Simulation summary

With r2SCANh, we obtain for Ge6 S23 Si6 Te1 (No. 1) a theoretical density of 2.86 g/cc.
With r2SCAN+rVV10, we obtain for Rb2Cd2AsI3 (P-4m2) a theoretical density of 4.69 g/cc, an E$_{hull}$ (compound itself excluded from the hull) of 19 meV atom⁻¹ and an E$_{coh}$ of 2.49 eV/atom.